At the LAK level, trigonal AlB2N2P (P3m1, #156) (biaxially strained by -3% in the (0001) plane, cell otherwise fixed) shows a strain energy Es of 29.85 meV atom⁻¹ and an average in-plane stress (tensile positive) of -17.16 GPa. According to CHGNet 0.3.0 (machine-learned potential), cubic beryllium telluride (BeTe) (F-43m, #216) (-2% uniaxial deformation along [111]) has a strain energy Es of 2.111 meV atom⁻¹ and an applied uniaxial stress (σ > 0 for tension) of -1.479 GPa.